{"formula": "Si0.5Ge0.5(100)-(2×1), with one Cl on each dimer atom", "case": "etch step (*Si)2GeCl2 → the surface without it + GeCl2(g) (GeCl2 leaving; once the site has reacted with 1 HCl), at the Ge that starts bonded to Cl at 2.17, Cl at 2.19, Si at 2.41 and Si at 2.43 Å, whose 2.43 Å bond breaks, whose 2.41 Å bond breaks, 1.22 nm² cell", "xc": "r²SCAN+rVV10", "remark": "this method missed its lab check on barriers; includes the strain of a crowded layer; one random arrangement of the alloy", "Ea [eV]": 1.62, "reverse activation energy from an intermediate [eV]": 1.00, "effective barrier (largest energy rise from an earlier to a later state along the pathway, including desorption) [eV]": 2.13}